Simulation summary

With DFT-HSE06, we obtain for FeScF6 [R-3] (remark: doubtful) a magnetic moment of 0.62 μB per atom.
With DFT (LDA), we obtain for Ba2IrNiO6 [Fm-3m] a magnetic moment of 0.40 μB per atom.
With OFR2, we obtain for Mn2OsSi [Pmmm] (remark: doubtful) a magnetic moment of 0.50 μB per atom.
Calculations on WCu3 [Pm-3m] (on the lattice of WRu3) with DFT-HSE06 yield a magnetic moment of 0.53 μB per atom.
Calculations on 1T-vanadium(IV) sulfide [P-3m1] with DFT-HSE06 yield a magnetic moment of 0.33 μB per atom.
Calculations on WFe2Ni [P4/mmm] (at 7.5 GPa) with SCAN yield a magnetic moment of 0.48 μB per atom.
With DFT-r2SCAN, we obtain for MnReIr10 [C2/m] a magnetic moment of 0.23 μB per atom.
Calculations on ScCo2Sn [Fm-3m] (+1.5% biaxial strain in the (001) plane) with DFT-r2SCAN yield a magnetic moment of 0.30 μB per atom. In experiments on unstrained ScCo2Sn (Fm-3m), the saturation moment per atom is 0.255 μB (at 4.2 or 5 K).